Calculated properties

## Fr2Tl2IBr3 [Pm]
GGA-PBEsol results
bulk modulus K: 15 GPa

## Zn4TeSe3 [Cm]
r²SCAN results
remark: doubtful: this method may have relaxed the cell to another structure than the given one
bulk modulus K: 18 GPa